DFT results

Task: estimate the PBEsol+D3(BJ)+U result for Zn4S3Te in No. 121.
Answer: electron band mass 0.18 mₑ

Task: estimate the HSE result for Na6TeSeH2 in Fm-3m.
Answer: electron band mass 0.30 mₑ